First-principles data

FeNiB2 (space group Amm2), substitutional cobalt on the nickel site, 1 in 6; PBEsol (remark: doubtful: it includes the strain energy of another functional's geometry); substitutional energy: -0.30 eV